Calculated properties

orthorhombic CaCu4Ag (Cmmm), neutral Cu vacancy defect by r²SCAN => change of the net moment by a vacancy 0.00 μB
α-ZnP2O6 (C2/c) by r²SCAN => shear modulus 45 GPa, Young's modulus 116 GPa